Calculated properties

Task: estimate the r2SCAN+U+rVV10 shifted to the HSE06 gap result for KSrMnCl5 (No. 15).
Answer: direct absorption onset at α = 1 μm⁻¹ 5.80 eV, calculated absorption onset energy minus bandgap 0.19 eV, direct absorption onset at α = 10 μm⁻¹ 6.74 eV, optical absorption coefficient for vertical transitions at a wavelength of 589 nm 0.00 per μm and limiting efficiency of a 0.5-micrometre-thick solar cell based on the direct absorption spectrum 0.0 %

Task: estimate the r2SCAN+rVV10 result for CaMnTe2 (No. 164).
Answer: electron DOS effective mass 0.84 m0, effective density of states in the conduction band at 300 K 1.9e+19 cm⁻³, energy offset of the next same-spin conduction band 0.00 eV, effective mass of holes 0.64 m0, valence band DOS mass 1.3 m0 and NV (300 K) 3.5e+19 cm⁻³